Simulation summary

With optPBE-vdW, we obtain for Mo3Pt3Co2 (Pmm2) a net moment of 0.35 μB per atom.